Relaxed structures from a DFT study of the etch step (*N)(*O)2Si(NH2) + HCl(g) → (*O)2SiCl(NH2) + *NH (HCl breaking the Si-N back bond) on amorphous Si2N2O with 1.7 NH2, 3.4 OH and 3.4 NH per nm²

They can include metastable forms, forms that only their symmetry keeps from distorting, and reference structures, such as a clean host or a free molecule. Many lattices were held, and may come from another functional. Learned potentials proposed many of the starting structures, and made any amorphous part.

A slab (1 Cl, 25 H, 38 N, 18 O and 35 Si atoms), relaxed in r2SCAN+rVV10 with the first 43 atoms held:
117
Lattice="10.922 0 0 0.0679 10.7905 0 0 0 25" pbc="T T F"
H 0.708 9.594 6
H 10.115 7.177 6.79
N 0.896 10.101 6.853
H 7.609 5.787 6.981
H 4.85 7.588 7.139
H 3.106 3.447 7.18
H 0.412 4.178 7.151
H 6.426 8.573 7.28
H 3.903 5.499 7.486
H 7.761 3.693 7.649
O 9.733 1.228 7.785
H 4.053 0.94 7.923
N 7.094 8.241 7.956
Si 10.594 10.637 7.956
N 2.712 3.195 8.079
Si 4.576 6.609 8.206
Si 7.427 6.565 8.23
Si 10.137 7.73 8.165
N 9.49 9.339 8.226
N 7.232 0.273 8.261
Si 1.631 9.395 8.302
H 3.095 9.39 8.338
N 7.762 3.069 8.437
Si 1.142 3.917 8.402
H 6.286 0.528 8.525
Si 8.35 1.501 8.583
N 0.922 7.84 8.628
Si 3.59 1.934 8.909
Si 7.85 9.495 8.861
N 6.018 6.035 9.082
N 8.939 6.819 9.06
N 0.775 10.541 9.269
N 3.588 7.161 9.469
O 0.424 2.97 9.571
N 1.164 5.246 9.554
Si 1.85 6.815 9.665
O 4.874 2.335 9.835
O 2.588 1.441 10.069
Si 8.107 3.356 10.133
N 8.503 1.684 10.305
N 9.365 4.446 10.44
Si 9.002 6.091 10.548
Si 0.161 4.258 10.594
Si 1.461 0.433 10.607
N 7.659 9.649 10.603
Si 6.168 5.467 10.73
N 6.683 3.824 10.949
Si 7.777 0.521 11.24
Si 3.831 7.157 11.189
Si 5.589 2.55 11.28
O 10.344 6.608 11.281
O 2.453 10.025 11.267
N 7.522 6.308 11.381
N 2.102 7.245 11.35
O 4.778 5.854 11.489
N 0.447 1.034 11.898
N 6.264 1.08 11.924
Si 1.803 8.771 12.066
N 0.134 9.102 12.065
O 4.387 8.345 12.155
N 0.418 4.018 12.327
Si 7.955 9.194 12.312
O 4.657 3.292 12.38
Si 10.409 7.637 12.55
N 8.799 10.72 12.526
Si 10.463 10.601 12.674
Si 0.82 2.423 12.867
Si 7.998 6.378 13.044
N 8.814 7.905 12.96
Si 5.916 0.158 13.394
N 2.454 2.239 13.361
N 6.614 9.332 13.385
Si 3.666 3.389 13.604
Si 10.666 5.095 13.713
N 0.356 6.751 13.708
N 2.302 8.686 13.722
Si 3.981 8.964 13.664
N 4.295 10.695 13.711
N 8.948 5.163 13.767
O 3.174 4.803 14.163
N 6.807 6.482 14.224
O 10.92 2.139 14.278
O 10.714 10.457 14.305
Si 3.206 1.073 14.391
O 6.568 1.002 14.627
O 6.903 3.656 14.747
Si 6.445 8.113 14.7
Si 1.356 7.682 14.779
N 4.37 2.44 14.985
N 4.776 8.272 14.985
Si 0.318 0.852 15.232
N 0.547 4.573 15.151
Si 7.518 5.152 15.155
Si 6.165 2.372 15.373
H 0.297 3.635 15.432
H 4.308 7.491 15.444
N 2.012 0.644 15.522
Si 2.172 5.02 15.469
H 10.728 9.053 15.563
H 3.917 2.856 15.821
N 2.318 6.672 15.782
O 0.515 8.501 15.92
O 7.409 8.534 15.95
H 2.267 10.652 16.144
H 9.588 5.352 16.317
H 7.895 7.784 16.329
N 8.591 5.459 16.446
H 9.557 0.965 16.694
O 10.521 0.977 16.673
O 2.711 4.035 16.672
Cl 5.749 5.359 16.75
H 2.267 6.942 16.758
N 6.449 2.163 17.018
H 2.048 3.658 17.256
H 8.282 5.35 17.399
H 6.321 1.262 17.453
H 6.321 2.942 17.648

A slab (1 Cl, 25 H, 38 N, 18 O and 35 Si atoms), relaxed in r2SCAN+rVV10 with the first 43 atoms held:
117
Lattice="10.922 0 0 0.0679 10.7905 0 0 0 25" pbc="T T F"
H 0.708 9.594 6
H 10.115 7.177 6.79
N 0.896 10.101 6.853
H 7.609 5.787 6.981
H 4.85 7.588 7.139
H 3.106 3.447 7.18
H 0.412 4.178 7.151
H 6.426 8.573 7.28
H 3.903 5.499 7.486
H 7.761 3.693 7.649
O 9.733 1.228 7.785
H 4.053 0.94 7.923
N 7.094 8.241 7.956
Si 10.594 10.637 7.956
N 2.712 3.195 8.079
Si 4.576 6.609 8.206
Si 7.427 6.565 8.23
Si 10.137 7.73 8.165
N 9.49 9.339 8.226
N 7.232 0.273 8.261
Si 1.631 9.395 8.302
H 3.095 9.39 8.338
N 7.762 3.069 8.437
Si 1.142 3.917 8.402
H 6.286 0.528 8.525
Si 8.35 1.501 8.583
N 0.922 7.84 8.628
Si 3.59 1.934 8.909
Si 7.85 9.495 8.861
N 6.018 6.035 9.082
N 8.939 6.819 9.06
N 0.775 10.541 9.269
N 3.588 7.161 9.469
O 0.424 2.97 9.571
N 1.164 5.246 9.554
Si 1.85 6.815 9.665
O 4.874 2.335 9.835
O 2.588 1.441 10.069
Si 8.107 3.356 10.133
N 8.503 1.684 10.305
N 9.365 4.446 10.44
Si 9.002 6.091 10.548
Si 0.161 4.258 10.594
Si 1.46 0.434 10.605
N 7.661 9.652 10.614
Si 6.159 5.46 10.726
N 6.686 3.825 10.95
Si 3.831 7.169 11.187
Si 7.775 0.53 11.254
Si 5.58 2.554 11.29
O 10.333 6.611 11.294
N 2.1 7.25 11.348
O 2.448 10.023 11.263
N 7.519 6.301 11.386
O 4.785 5.872 11.493
N 0.443 1.039 11.882
N 6.271 1.095 11.955
O 4.395 8.361 12.14
Si 1.799 8.775 12.067
N 0.13 9.109 12.093
N 0.431 4.028 12.317
Si 7.956 9.21 12.332
O 4.652 3.342 12.353
N 8.803 10.726 12.54
Si 10.409 7.642 12.56
Si 10.471 10.622 12.699
Si 0.855 2.422 12.844
Si 7.978 6.4 13.034
N 8.809 7.903 12.978
N 2.478 2.237 13.316
Si 5.914 0.185 13.445
N 6.625 9.338 13.422
Si 3.702 3.378 13.623
Si 10.728 5.074 13.7
N 0.356 6.739 13.704
N 2.31 8.677 13.714
Si 3.986 8.976 13.652
N 4.298 10.69 13.723
N 8.968 5.149 13.768
O 10.923 2.175 14.227
O 3.181 4.8 14.177
N 6.843 6.44 14.285
O 10.736 10.504 14.327
Si 3.238 1.108 14.406
O 6.563 1.014 14.676
Si 6.443 8.101 14.716
Si 1.364 7.684 14.771
N 4.39 2.419 14.941
Si 7.736 5.107 15.047
N 4.77 8.226 14.952
Si 0.329 0.933 15.244
O 6.787 3.787 15.158
N 0.559 4.572 15.164
H 4.242 7.491 15.417
N 2.021 0.701 15.522
H 0.281 3.656 15.488
Si 2.185 5.02 15.484
H 10.799 9.142 15.504
Si 6.443 2.267 15.711
H 3.98 2.82 15.793
N 2.326 6.682 15.786
O 0.484 8.489 15.886
O 7.348 8.497 16.014
H 2.225 0.015 16.242
H 7.822 7.746 16.404
H 9.551 1.487 16.523
O 10.516 1.173 16.639
N 7.946 1.819 16.591
N 8.399 5.532 16.56
H 9.399 5.686 16.6
O 2.745 4.152 16.747
H 7.821 0.831 16.82
H 2.181 6.933 16.76
H 2.175 3.511 17.182
H 8.061 5.106 17.41
H 7.969 2.279 17.499
Cl 5.345 2.3 17.573

A slab (1 Cl, 25 H, 38 N, 18 O and 35 Si atoms), relaxed in r2SCAN+rVV10 with the first 43 atoms held:
117
Lattice="10.922 0 0 0.0679 10.7905 0 0 0 25" pbc="T T F"
H 0.708 9.594 6
H 10.115 7.177 6.79
N 0.896 10.101 6.853
H 7.609 5.787 6.981
H 4.85 7.588 7.139
H 3.106 3.447 7.18
H 0.412 4.178 7.151
H 6.426 8.573 7.28
H 3.903 5.499 7.486
H 7.761 3.693 7.649
O 9.733 1.228 7.785
H 4.053 0.94 7.923
N 7.094 8.241 7.956
Si 10.594 10.637 7.956
N 2.712 3.195 8.079
Si 4.576 6.609 8.206
Si 7.427 6.565 8.23
Si 10.137 7.73 8.165
N 9.49 9.339 8.226
N 7.232 0.273 8.261
Si 1.631 9.395 8.302
H 3.095 9.39 8.338
N 7.762 3.069 8.437
Si 1.142 3.917 8.402
H 6.286 0.528 8.525
Si 8.35 1.501 8.583
N 0.922 7.84 8.628
Si 3.59 1.934 8.909
Si 7.85 9.495 8.861
N 6.018 6.035 9.082
N 8.939 6.819 9.06
N 0.775 10.541 9.269
N 3.588 7.161 9.469
O 0.424 2.97 9.571
N 1.164 5.246 9.554
Si 1.85 6.815 9.665
O 4.874 2.335 9.835
O 2.588 1.441 10.069
Si 8.107 3.356 10.133
N 8.503 1.684 10.305
N 9.365 4.446 10.44
Si 9.002 6.091 10.548
Si 0.161 4.258 10.594
Si 1.453 0.441 10.606
N 7.655 9.66 10.62
Si 6.159 5.464 10.727
N 6.688 3.829 10.952
Si 3.837 7.183 11.184
Si 7.772 0.539 11.265
Si 5.567 2.57 11.294
O 10.332 6.615 11.295
N 2.105 7.263 11.346
O 2.443 10.039 11.277
N 7.521 6.301 11.393
O 4.794 5.893 11.497
N 0.402 1.033 11.865
N 6.284 1.128 11.994
O 4.413 8.381 12.122
Si 1.804 8.782 12.075
N 0.133 9.11 12.115
O 4.597 3.393 12.282
N 0.432 4.026 12.31
Si 7.955 9.21 12.34
Si 10.415 7.639 12.567
N 8.795 10.727 12.552
Si 10.461 10.62 12.708
Si 0.834 2.41 12.82
Si 7.99 6.39 13.037
N 8.811 7.9 12.984
N 2.461 2.204 13.203
Si 5.943 0.21 13.486
N 6.644 9.345 13.454
Si 3.641 3.388 13.556
Si 4.018 8.982 13.642
Si 10.767 5.074 13.686
N 0.384 6.739 13.696
N 2.339 8.68 13.713
N 4.335 10.691 13.731
N 9.015 5.16 13.754
O 3.119 4.813 14.112
O 10.934 2.173 14.23
Si 3.25 1.131 14.339
N 6.887 6.41 14.327
O 10.717 10.516 14.346
O 6.627 1.022 14.734
Si 6.462 8.088 14.733
N 4.327 2.438 14.814
Si 1.399 7.677 14.764
N 4.788 8.199 14.936
Si 7.868 5.13 15.083
Si 0.382 0.932 15.236
N 0.567 4.573 15.162
O 7.116 3.687 15.28
H 4.245 7.472 15.397
N 2.062 0.681 15.461
H 0.263 3.679 15.522
Si 2.196 5.011 15.474
H 10.852 9.156 15.47
H 4.157 2.812 15.74
Si 6.798 2.187 15.833
N 2.353 6.672 15.784
O 0.509 8.486 15.869
O 7.357 8.498 16.037
H 2.349 10.772 16.163
H 7.824 7.745 16.437
N 8.522 5.646 16.576
H 9.504 5.901 16.571
H 8.032 0.488 16.682
O 10.696 1.169 16.692
H 9.711 1.401 16.674
N 8.124 1.503 16.745
O 2.749 4.173 16.759
H 2.201 6.92 16.757
H 2.327 3.338 16.988
H 8.291 5.153 17.426
Cl 5.512 2.421 17.485
H 8.062 1.733 17.731

A slab (1 Cl, 25 H, 38 N, 18 O and 35 Si atoms), relaxed in r2SCAN+rVV10 with the first 43 atoms held:
117
Lattice="10.922 0 0 0.0679 10.7905 0 0 0 25" pbc="T T F"
H 0.708 9.594 6
H 10.115 7.177 6.79
N 0.896 10.101 6.853
H 7.609 5.787 6.981
H 4.85 7.588 7.139
H 3.106 3.447 7.18
H 0.412 4.178 7.151
H 6.426 8.573 7.28
H 3.903 5.499 7.486
H 7.761 3.693 7.649
O 9.733 1.228 7.785
H 4.053 0.94 7.923
N 7.094 8.241 7.956
Si 10.594 10.637 7.956
N 2.712 3.195 8.079
Si 4.576 6.609 8.206
Si 7.427 6.565 8.23
Si 10.137 7.73 8.165
N 9.49 9.339 8.226
N 7.232 0.273 8.261
Si 1.631 9.395 8.302
H 3.095 9.39 8.338
N 7.762 3.069 8.437
Si 1.142 3.917 8.402
H 6.286 0.528 8.525
Si 8.35 1.501 8.583
N 0.922 7.84 8.628
Si 3.59 1.934 8.909
Si 7.85 9.495 8.861
N 6.018 6.035 9.082
N 8.939 6.819 9.06
N 0.775 10.541 9.269
N 3.588 7.161 9.469
O 0.424 2.97 9.571
N 1.164 5.246 9.554
Si 1.85 6.815 9.665
O 4.874 2.335 9.835
O 2.588 1.441 10.069
Si 8.107 3.356 10.133
N 8.503 1.684 10.305
N 9.365 4.446 10.44
Si 9.002 6.091 10.548
Si 0.161 4.258 10.594
Si 1.46 0.438 10.607
N 7.658 9.659 10.608
Si 6.162 5.462 10.727
N 6.686 3.828 10.952
Si 7.772 0.536 11.25
Si 3.832 7.161 11.187
Si 5.569 2.566 11.293
O 10.339 6.592 11.297
N 2.102 7.243 11.348
O 2.455 10.026 11.258
N 7.521 6.307 11.388
O 4.787 5.867 11.493
N 0.431 1.034 11.882
N 6.275 1.112 11.952
N 0.134 9.098 12.038
O 4.396 8.353 12.139
Si 1.804 8.774 12.053
N 0.396 4.006 12.338
Si 7.96 9.218 12.315
O 4.629 3.333 12.353
Si 10.422 7.641 12.545
N 8.805 10.734 12.532
Si 10.472 10.599 12.666
Si 0.839 2.4 12.875
Si 7.99 6.433 13.031
N 8.825 7.923 12.959
N 2.462 2.212 13.3
Si 5.916 0.197 13.426
N 6.624 9.352 13.39
Si 3.692 3.349 13.642
Si 3.983 8.984 13.642
Si 10.723 5.083 13.719
N 0.354 6.747 13.708
N 2.307 8.678 13.704
N 4.312 10.689 13.699
N 8.959 5.182 13.796
O 3.2 4.791 14.174
O 0.031 2.089 14.302
N 6.845 6.508 14.273
O 10.743 10.421 14.282
Si 3.24 1.094 14.398
O 6.641 0.983 14.661
Si 6.439 8.146 14.693
Si 1.372 7.683 14.77
N 4.347 2.368 14.922
O 6.676 3.835 14.931
Si 7.666 5.142 15.019
N 4.769 8.258 14.959
H 9.028 2.268 15.115
N 0.589 4.554 15.153
Si 0.377 0.777 15.255
H 0.344 3.617 15.445
H 4.257 7.497 15.403
N 2.058 0.585 15.501
Si 2.211 5.016 15.477
Si 6.794 2.316 15.562
H 10.736 9.038 15.598
H 4.104 2.749 15.835
N 2.349 6.681 15.77
O 0.521 8.467 15.925
N 8.485 2.213 15.979
O 7.392 8.505 15.975
H 2.358 10.668 16.19
H 7.391 9.427 16.254
H 8.771 3.019 16.536
H 9.652 1.143 16.636
N 8.225 5.292 16.613
O 10.599 0.819 16.695
O 2.782 4.152 16.746
H 2.197 6.928 16.744
H 8.786 6.106 16.832
H 2.157 3.661 17.284
H 7.571 5.108 17.364
Cl 5.963 2.21 17.458

A slab (1 Cl, 25 H, 38 N, 18 O and 35 Si atoms), relaxed in r2SCAN+rVV10 with the first 43 atoms held:
117
Lattice="10.922 0 0 0.0679 10.7905 0 0 0 25" pbc="T T F"
H 0.708 9.594 6
H 10.115 7.177 6.79
N 0.896 10.101 6.853
H 7.609 5.787 6.981
H 4.85 7.588 7.139
H 3.106 3.447 7.18
H 0.412 4.178 7.151
H 6.426 8.573 7.28
H 3.903 5.499 7.486
H 7.761 3.693 7.649
O 9.733 1.228 7.785
H 4.053 0.94 7.923
N 7.094 8.241 7.956
Si 10.594 10.637 7.956
N 2.712 3.195 8.079
Si 4.576 6.609 8.206
Si 7.427 6.565 8.23
Si 10.137 7.73 8.165
N 9.49 9.339 8.226
N 7.232 0.273 8.261
Si 1.631 9.395 8.302
H 3.095 9.39 8.338
N 7.762 3.069 8.437
Si 1.142 3.917 8.402
H 6.286 0.528 8.525
Si 8.35 1.501 8.583
N 0.922 7.84 8.628
Si 3.59 1.934 8.909
Si 7.85 9.495 8.861
N 6.018 6.035 9.082
N 8.939 6.819 9.06
N 0.775 10.541 9.269
N 3.588 7.161 9.469
O 0.424 2.97 9.571
N 1.164 5.246 9.554
Si 1.85 6.815 9.665
O 4.874 2.335 9.835
O 2.588 1.441 10.069
Si 8.107 3.356 10.133
N 8.503 1.684 10.305
N 9.365 4.446 10.44
Si 9.002 6.091 10.548
Si 0.161 4.258 10.594
Si 1.456 0.442 10.605
N 7.648 9.666 10.614
Si 6.161 5.466 10.728
N 6.687 3.83 10.953
Si 3.836 7.178 11.186
Si 7.77 0.544 11.265
Si 5.567 2.571 11.292
O 10.335 6.599 11.297
N 2.105 7.254 11.347
O 2.449 10.038 11.272
N 7.522 6.306 11.391
O 4.796 5.891 11.499
N 0.411 1.038 11.864
N 6.285 1.135 12.001
O 4.4 8.377 12.133
Si 1.803 8.78 12.062
N 0.131 9.1 12.056
O 4.586 3.374 12.283
N 0.408 4.019 12.323
Si 7.954 9.216 12.325
N 8.801 10.728 12.542
Si 10.418 7.641 12.553
Si 10.469 10.606 12.671
Si 0.817 2.406 12.85
Si 7.99 6.415 13.035
N 8.817 7.914 12.97
N 2.445 2.211 13.26
N 6.632 9.352 13.423
Si 5.942 0.211 13.486
Si 3.653 3.376 13.57
Si 3.996 8.991 13.647
Si 10.736 5.077 13.704
N 0.363 6.745 13.703
N 2.318 8.685 13.71
N 4.328 10.7 13.744
N 8.975 5.166 13.777
O 3.15 4.808 14.119
O 10.909 2.13 14.256
N 6.859 6.46 14.298
O 10.762 10.448 14.286
Si 3.235 1.125 14.38
Si 6.443 8.112 14.705
O 6.68 0.965 14.752
N 4.353 2.422 14.84
Si 1.385 7.678 14.769
N 4.773 8.227 14.949
Si 7.734 5.11 15.034
O 6.821 3.744 15.057
N 0.582 4.555 15.148
Si 0.349 0.855 15.23
H 4.243 7.478 15.393
N 2.038 0.68 15.504
H 0.275 3.664 15.508
Si 2.203 5.009 15.462
H 10.797 9.09 15.555
Si 6.71 2.252 15.735
H 4.114 2.825 15.743
N 2.357 6.67 15.772
O 0.527 8.471 15.911
O 7.387 8.464 15.996
H 7.418 9.394 16.242
H 2.33 10.778 16.211
H 9.599 1.283 16.578
N 8.221 2.16 16.632
N 8.37 5.296 16.6
O 10.548 0.939 16.652
H 8.668 3.077 16.687
O 2.779 4.162 16.737
H 8.957 6.109 16.749
H 2.191 6.91 16.745
H 2.284 3.397 17.046
Cl 5.488 1.972 17.439
H 7.732 5.193 17.38
H 8.05 1.883 17.594

A slab (1 Cl, 25 H, 38 N, 18 O and 35 Si atoms), relaxed in r2SCAN+rVV10 with the first 43 atoms held:
117
Lattice="10.922 0 0 0.0679 10.7905 0 0 0 25" pbc="T T F"
H 0.708 9.594 6
H 10.115 7.177 6.79
N 0.896 10.101 6.853
H 7.609 5.787 6.981
H 4.85 7.588 7.139
H 3.106 3.447 7.18
H 0.412 4.178 7.151
H 6.426 8.573 7.28
H 3.903 5.499 7.486
H 7.761 3.693 7.649
O 9.733 1.228 7.785
H 4.053 0.94 7.923
N 7.094 8.241 7.956
Si 10.594 10.637 7.956
N 2.712 3.195 8.079
Si 4.576 6.609 8.206
Si 7.427 6.565 8.23
Si 10.137 7.73 8.165
N 9.49 9.339 8.226
N 7.232 0.273 8.261
Si 1.631 9.395 8.302
H 3.095 9.39 8.338
N 7.762 3.069 8.437
Si 1.142 3.917 8.402
H 6.286 0.528 8.525
Si 8.35 1.501 8.583
N 0.922 7.84 8.628
Si 3.59 1.934 8.909
Si 7.85 9.495 8.861
N 6.018 6.035 9.082
N 8.939 6.819 9.06
N 0.775 10.541 9.269
N 3.588 7.161 9.469
O 0.424 2.97 9.571
N 1.164 5.246 9.554
Si 1.85 6.815 9.665
O 4.874 2.335 9.835
O 2.588 1.441 10.069
Si 8.107 3.356 10.133
N 8.503 1.684 10.305
N 9.365 4.446 10.44
Si 9.002 6.091 10.548
Si 0.161 4.258 10.594
Si 1.455 0.442 10.605
N 7.648 9.665 10.618
Si 6.162 5.469 10.729
N 6.688 3.833 10.954
Si 3.839 7.186 11.186
Si 7.766 0.546 11.269
Si 5.565 2.575 11.294
O 10.335 6.607 11.292
N 2.107 7.26 11.346
O 2.449 10.044 11.278
N 7.523 6.311 11.394
O 4.8 5.902 11.502
N 0.399 1.036 11.856
N 6.285 1.14 12.01
O 4.405 8.385 12.131
Si 1.808 8.783 12.067
N 0.136 9.102 12.073
O 4.572 3.393 12.263
N 0.415 4.017 12.316
Si 7.953 9.215 12.331
N 8.799 10.727 12.545
Si 10.423 7.638 12.555
Si 10.466 10.608 12.674
Si 0.818 2.402 12.834
Si 7.992 6.413 13.039
N 8.823 7.915 12.984
N 2.445 2.194 13.222
N 6.644 9.354 13.444
Si 5.958 0.223 13.513
Si 3.633 3.38 13.547
Si 10.743 5.069 13.692
N 0.377 6.731 13.69
N 2.328 8.682 13.713
Si 4.008 8.989 13.653
N 8.986 5.159 13.76
N 4.343 10.696 13.761
O 3.11 4.805 14.101
O 10.912 2.143 14.244
N 6.886 6.463 14.323
O 10.755 10.471 14.298
Si 3.241 1.131 14.364
Si 6.441 8.119 14.734
O 6.702 1.007 14.753
N 4.333 2.434 14.803
Si 1.393 7.665 14.76
N 4.771 8.203 14.95
Si 7.78 5.114 15.045
O 6.862 3.753 15.105
Si 0.359 0.884 15.23
N 0.562 4.559 15.154
H 4.24 7.446 15.377
H 10.904 9.184 15.437
N 2.046 0.695 15.492
H 0.241 3.68 15.532
Si 2.19 4.997 15.464
H 4.179 2.827 15.725
Si 6.779 2.256 15.771
N 2.346 6.658 15.777
O 0.492 8.471 15.86
H 8.183 8.71 16.018
O 7.237 8.555 16.094
H 2.276 0.026 16.22
H 9.633 1.331 16.599
N 8.497 5.291 16.58
H 9.292 5.917 16.642
O 10.582 0.975 16.66
N 8.263 2.15 16.689
O 2.762 4.158 16.742
H 8.644 3.087 16.839
H 2.203 6.909 16.751
H 2.349 3.319 16.972
Cl 5.49 2.036 17.422
H 7.898 5.413 17.387
H 8.077 1.768 17.612

A slab (1 Cl, 25 H, 38 N, 18 O and 35 Si atoms), relaxed in r2SCAN+rVV10 with the first 43 atoms held:
117
Lattice="10.922 0 0 0.0679 10.7905 0 0 0 25" pbc="T T F"
H 0.708 9.594 6
H 10.115 7.177 6.79
N 0.896 10.101 6.853
H 7.608 5.787 6.981
H 4.85 7.588 7.139
H 3.106 3.447 7.18
H 0.412 4.178 7.15
H 6.426 8.573 7.28
H 3.903 5.499 7.486
H 7.761 3.693 7.649
O 9.733 1.228 7.785
H 4.053 0.94 7.923
N 7.094 8.241 7.956
Si 10.594 10.637 7.956
N 2.712 3.195 8.079
Si 4.576 6.609 8.206
Si 7.427 6.565 8.23
Si 10.137 7.73 8.165
N 9.49 9.339 8.226
N 7.232 0.273 8.261
Si 1.631 9.395 8.302
H 3.095 9.39 8.338
N 7.762 3.068 8.436
Si 1.142 3.917 8.402
H 6.286 0.528 8.525
Si 8.35 1.5 8.583
N 0.922 7.84 8.628
Si 3.59 1.934 8.909
Si 7.85 9.495 8.861
N 6.018 6.035 9.082
N 8.939 6.819 9.06
N 0.775 10.541 9.269
N 3.588 7.161 9.469
O 0.424 2.97 9.571
N 1.164 5.246 9.554
Si 1.85 6.815 9.665
O 4.874 2.335 9.835
O 2.588 1.441 10.069
Si 8.107 3.356 10.133
N 8.503 1.684 10.304
N 9.365 4.446 10.44
Si 9.002 6.091 10.548
Si 0.161 4.258 10.594
Si 1.458 0.44 10.606
N 7.648 9.661 10.614
Si 6.16 5.463 10.725
N 6.686 3.83 10.951
Si 7.761 0.541 11.248
Si 3.837 7.171 11.186
Si 5.56 2.577 11.3
O 10.339 6.588 11.298
N 2.106 7.25 11.347
O 2.456 10.035 11.266
N 7.52 6.311 11.38
O 4.791 5.879 11.493
N 0.412 1.031 11.872
N 6.275 1.125 11.965
N 0.133 9.096 12.029
O 4.41 8.366 12.133
Si 1.806 8.778 12.054
O 4.626 3.368 12.348
N 0.396 3.994 12.338
Si 7.955 9.23 12.332
Si 10.422 7.643 12.542
N 8.798 10.745 12.531
Si 10.463 10.595 12.653
Si 0.843 2.383 12.869
Si 7.985 6.436 13.017
N 8.823 7.925 12.957
N 2.472 2.179 13.226
N 6.649 9.382 13.445
Si 5.938 0.233 13.461
Si 3.643 3.371 13.611
Si 4 8.987 13.643
Si 10.74 5.083 13.701
N 0.362 6.749 13.699
N 2.318 8.683 13.702
N 4.342 10.692 13.728
N 8.974 5.188 13.773
O 3.117 4.819 14.093
O 0.076 2.063 14.323
N 6.848 6.497 14.267
O 10.72 10.403 14.269
Si 3.23 1.092 14.372
O 6.646 1.108 14.66
Si 6.446 8.147 14.721
Si 1.38 7.682 14.764
N 4.173 2.419 14.914
O 6.76 3.847 15.025
Si 7.725 5.179 15.018
N 4.773 8.243 14.954
H 9.292 2.313 15.142
Si 0.403 0.719 15.249
N 0.573 4.569 15.157
H 4.255 7.484 15.395
N 2.072 0.515 15.459
H 0.35 3.636 15.475
Si 2.214 5.024 15.468
Si 7.05 2.337 15.598
H 10.722 9.024 15.592
H 4.638 2.618 15.779
N 2.352 6.686 15.771
O 0.51 8.455 15.914
N 8.705 2.248 15.974
O 7.354 8.533 16.02
H 2.39 10.57 16.11
H 7.801 7.781 16.433
H 9.005 2.977 16.615
N 8.339 5.517 16.568
O 10.685 0.699 16.721
H 9.744 0.991 16.71
H 2.85 3.279 16.705
H 9.323 5.723 16.684
H 2.202 6.929 16.745
O 2.747 4.233 16.784
Cl 6.128 2.205 17.442
H 7.901 5.206 17.422
